Calculated properties

GGA-PBEsol run on copper molybdenum selenide (CuMoSe4) in P-1, no. 2, P-1 order with 0% unlike pairs finished: volume = 19 Å³/atom
r2SCAN meta-GGA run on W-Mn-Fe-Ga compound WMnFeGa in P-43m, no. 215 finished: volume = 13 Å³/atom
PET-OMat-S+D3(BJ) (machine-learned potential) run on MgZn3Se2Te2 in Pmm2 finished: volume = 26 Å³/atom
r2SCAN meta-GGA run on chromium selenide (Cr3Se4) in R-3, no. 148 finished: volume = 19 Å³/atom
r2SCAN meta-GGA run on strontium telluride (SrTe3) in P-42_1m, no. 113, at 1 GPa finished: volume = 33 Å³/atom
r2SCAN meta-GGA run on AgFe2SbTe4 in C2, no. 5 finished: volume = 32 Å³/atom
r2SCAN meta-GGA run on calcium magnesium sulfide (CaMg2S3) in C2/m, no. 12 finished: volume = 19 Å³/atom
PET-OMat-S (machine-learned potential) run on AlWTiHf2N5 in Imm2, +1% uniaxial strain along [010] finished: volume = 10 Å³/atom